First-principles data

[PBE0-D3(BJ)] gas-phase reaction SnMe3I → SnMe3 + I: Sn-I distance to the leaving ligand in the reactant = 2.715 Å, total Wiberg-Mayer bond order to the leaving ligand = 0.88, relaxed force constant of the bond that breaks = 139 N/m, Bader charge on the leaving ligand in the reactant = -0.51 e, electronic dissociation energy to unrelaxed fragments = 336 kJ/mol